Calculated properties

| formula | case | theory | Ta-Cl internuclear distance for the bond broken in going from reactants to products [angstrom] | Ta-Cl Mayer bond order (bond broken by the reaction) | H-F internuclear distance for the bond broken in going from reactants to products [angstrom] | H-F Mayer bond order (bond broken by the reaction) | r_Ta–F (bond formed during the reaction) [angstrom] | MBO(Ta–F) for the bond formed during the reaction |
|---|---|---|---|---|---|---|---|---|
| entrance-channel complex of the gas-phase TaCl₄F + HF → TaCl₃F₂ + HCl protolysis | singlet | ωB97X-D3(BJ) | 2.36 | 0.99 | 0.95 | 0.89 | 2.41 | 0.23 |